First-principles data

IrPrGe [Pnma] by r²SCAN (remark: 4f moments left out) -> net magnetization 0.0 μB/atom
Zr4Ga3Ge [Pmma] by r²SCAN -> bulk modulus B 125 GPa
KSrTbWO6 [F-43m], (100) surface by r²SCAN -> surface energy per unit area 1.1 J m-2
AlMgON [R3m], start: r²SCAN by G0W0 from r²SCAN -> smallest direct quasiparticle gap from G0W0 on top of r2SCAN 5.48 eV, ΔEg (direct minus fundamental, G0W0 from r²SCAN) 0.00 eV